Computed values

[the study of a defect (r2SCAN+rVV10, against HSE06's band edges, with one trapped carrier's self-interaction removed)] tetragonal K2Be3S4 (P-4m2), P_{S} center: mid-gap defect formation energy in the most favourable chemical-potential limit = 0.74 eV
[the study of a defect (r2SCAN, against HSE06's band edges, with one trapped carrier's self-interaction removed)] tetragonal K2Zn3S4 (P-4m2), P_{S} center: mid-gap defect formation energy in the most favourable chemical-potential limit = 0.58 eV
[the study of a defect (r2SCAN+rVV10, against HSE06's band edges)] orthorhombic rubidium germanium iodide (P2_12_12_1), H_{i} center: mid-gap defect formation energy in the most favourable chemical-potential limit = 1.40 eV
[the study of a defect (r2SCAN, against HSE06's band edges)] monoclinic SrSn3S4 (Cm), H_{i} center: mid-gap defect formation energy in the most favourable chemical-potential limit = 1.37 eV
[the study of a defect (r2SCAN+rVV10, against HSE06's band edges)] cubic Cs2CuSbCl6 (Fm-3m), H_{i} center: mid-gap defect formation energy in the most favourable chemical-potential limit = 1.66 eV, ΔE_form(H_i, q = +1) at the VBM = 1.35 eV
[the study of a defect (r2SCAN+rVV10, against HSE06's band edges)] orthorhombic MgBe2N2 (Pnma), C_{N} center: mid-gap defect formation energy in the most favourable chemical-potential limit = 0.45 eV
[the study of a defect (r2SCAN, against HSE06's band edges)] K2SiS3 (C2/m), P on S's site: mid-gap defect formation energy in the most favourable chemical-potential limit = 0.90 eV
[the study of a defect (r2SCAN+rVV10, against HSE06's band edges)] 4H-tin(IV) sulfide (P6_3mc), H_{i} center: mid-gap defect formation energy in the most favourable chemical-potential limit = 0.56 eV
[the study of a defect (r2SCAN, against HSE06's band edges)] monoclinic K2Tc3Se6 (C2/c), H_{i} center: mid-gap defect formation energy in the most favourable chemical-potential limit = 1.21 eV, ΔE_form(H_i, q = +1) at the VBM = 0.41 eV
[the study of a defect (r2SCAN, against HSE06's band edges, with one trapped carrier's self-interaction removed)] monoclinic SbO(PO4) (C2/c), Si_{P} center: mid-gap defect formation energy in the most favourable chemical-potential limit = 1.41 eV
[the study of a defect (r2SCAN, against HSE06's band edges)] trigonal HfSnGeO6 (P312), H_{i} center: mid-gap defect formation energy in the most favourable chemical-potential limit = 0.15 eV, H⁺ interstitial formation energy at the top of the valence band (chemical potential from H2 gas) = -2.55 eV
[the study of a defect (r2SCAN+rVV10, against HSE06's band edges, with one trapped carrier's self-interaction removed)] rhombohedral potassium germanium bromide (R3c), H_{i} center: mid-gap defect formation energy in the most favourable chemical-potential limit = 0.90 eV
[the study of a defect (r2SCAN, against HSE06's band edges)] tetragonal NaSrSb (P4/nmm), H_{i} center: mid-gap defect formation energy in the most favourable chemical-potential limit = 0.88 eV
[the study of a defect (r2SCAN+rVV10, against HSE06's band edges)] rhombohedral cesium silver antimony chloride (R-3m), H_{i} center: mid-gap defect formation energy in the most favourable chemical-potential limit = 1.66 eV, ΔE_form(H_i, q = +1) at the VBM = 0.49 eV
[the study of a defect (r2SCAN+rVV10, against HSE06's band edges)] orthorhombic cesium lead tribromide, H_{i} center: mid-gap defect formation energy in the most favourable chemical-potential limit = 2.11 eV
[the study of a defect (r2SCAN+rVV10, against HSE06's band edges)] Er2Se2S (Immm), interstitial H: mid-gap defect formation energy in the most favourable chemical-potential limit = 0.95 eV
[the study of a defect (r2SCAN+rVV10, against HSE06's band edges, with one trapped carrier's self-interaction removed)] ThSnSe3 (Pnma), In on Sn's site: mid-gap defect formation energy in the most favourable chemical-potential limit = 0.51 eV, energy of the luminescence band maximum = 0.87 eV, classical carrier capture barrier ΔEb = 0.43 eV
[the study of a defect (r2SCAN+rVV10, against HSE06's band edges)] CsAgAu2S2 (C2/m), interstitial H: mid-gap defect formation energy in the most favourable chemical-potential limit = 2.02 eV, ΔE_form(H_i, q = +1) at the VBM = 1.00 eV
[the study of a defect (r2SCAN+rVV10, against HSE06's band edges, with one trapped carrier's self-interaction removed)] hexagonal ThSnCl6 (P-6), S_{Cl} center: mid-gap defect formation energy in the most favourable chemical-potential limit = 0.19 eV
[the study of a defect (r2SCAN+rVV10, against HSE06's band edges, with one trapped carrier's self-interaction removed)] orthorhombic Ba2SiSe4 (Pnma), K_{Ba} center: mid-gap defect formation energy in the most favourable chemical-potential limit = -0.56 eV
[the study of a defect (r2SCAN, against HSE06's band edges)] triclinic TlAsSe2 (P1), H_{i} center: mid-gap defect formation energy in the most favourable chemical-potential limit = 1.06 eV
[the study of a defect (r2SCAN+rVV10, against HSE06's band edges)] Ca2BiI (R-3m), Na on Ca's site: mid-gap defect formation energy in the most favourable chemical-potential limit = 0.35 eV
[the study of a defect (r2SCAN+rVV10, against HSE06's band edges)] Pb2BI7 (P1), interstitial H: mid-gap defect formation energy in the most favourable chemical-potential limit = 1.99 eV
[the study of a defect (r2SCAN+rVV10, against HSE06's band edges, with one trapped carrier's self-interaction removed)] orthorhombic InGaS3 (Cmc2_1), P_{S} center: mid-gap defect formation energy in the most favourable chemical-potential limit = 1.28 eV, acceptor-related photoluminescence band maximum ħω_max = 1.16 eV, classical carrier capture barrier ΔEb = 0.70 eV
[the study of a defect (r2SCAN+rVV10, against HSE06's band edges)] orthorhombic dicesium trisulfide (Cmc2_1), H_{i} center: mid-gap defect formation energy in the most favourable chemical-potential limit = 0.70 eV
[the study of a defect (r2SCAN, against HSE06's band edges)] orthorhombic La2ZrSe5 (Pnma), H_{i} center: mid-gap defect formation energy in the most favourable chemical-potential limit = 1.78 eV, ΔE_form(H_i, q = +1) at the VBM = 1.09 eV
[the study of a defect (r2SCAN, against HSE06's band edges)] tetragonal KLiS (P4/nmm), P_{S} center: mid-gap defect formation energy in the most favourable chemical-potential limit = 0.98 eV
[the study of a defect (r2SCAN+rVV10, against HSE06's band edges)] tetragonal Al2TeSe2 (I4_1md), As_{Se} center: mid-gap defect formation energy in the most favourable chemical-potential limit = 0.54 eV